Simulation summary

isolated system of one neutral zirconium atom and one neutral iodine atom, lowest state found, impact parameter b = 0, vs. Ecm by scalar-relativistic LDA (remark: not checked against measurements) => distance of closest approach (at 1000 eV) 0.704 Å, distance of closest approach (at 3000 eV) 0.501 Å
an isolated pair of neutral Li and I atoms, lowest electronic state found, head-on collision, by centre-of-mass energy by scalar-relativistic LDA (remark: not checked against measurements) => distance of closest approach (at 1000 eV) 0.339 Å, distance of closest approach (at 3000 eV) 0.2059 Å
isolated system of one neutral carbon atom and one neutral sodium atom, lowest state found, impact parameter b = 0, vs. Ecm by scalar-relativistic CCSD(T) (remark: not checked against measurements) => distance of closest approach (at 1000 eV) 0.2581 Å, distance of closest approach (at 3000 eV) 0.1402 Å
isolated system of one neutral carbon atom and one neutral gallium atom, lowest state found, impact parameter b = 0, vs. Ecm by scalar-relativistic LDA (remark: not checked against measurements) => distance of closest approach (at 1000 eV) 0.3589 Å, distance of closest approach (at 3000 eV) 0.2197 Å
isolated system of one neutral magnesium atom and one neutral iridium atom, lowest state found, impact parameter b = 0, vs. Ecm by scalar-relativistic PBE0 (remark: not checked against measurements) => distance of closest approach (at 300 eV) 0.778 Å, distance of closest approach (at 1000 eV) 0.549 Å, distance of closest approach (at 3000 eV) 0.3799 Å
isolated system of one neutral manganese atom and one neutral silver atom, lowest state found, impact parameter b = 0, vs. Ecm by scalar-relativistic MP2 (remark: not checked against measurements) => distance of closest approach (at 1 eV) 1.962 Å, distance of closest approach (at 3 eV) 1.826 Å, distance of closest approach (at 10 eV) 1.599 Å, distance of closest approach (at 30 eV) 1.345 Å, distance of closest approach (at 100 eV) 1.053 Å, distance of closest approach (at 300 eV) 0.819 Å
an isolated pair of neutral Ar and Nb atoms, lowest electronic state found, head-on collision, by centre-of-mass energy by scalar-relativistic Hartree-Fock (remark: not checked against measurements) => distance of closest approach (at 1000 eV) 0.554 Å, distance of closest approach (at 3000 eV) 0.379 Å
an isolated pair of neutral Rh and Hg atoms, lowest electronic state found, head-on collision, by centre-of-mass energy by scalar-relativistic PBE0 (remark: not checked against measurements) => distance of closest approach (at 1 eV) 2.151 Å, distance of closest approach (at 3 eV) 2.004 Å, distance of closest approach (at 10 eV) 1.772 Å, distance of closest approach (at 30 eV) 1.527 Å, distance of closest approach (at 100 eV) 1.243 Å, distance of closest approach (at 300 eV) 0.988 Å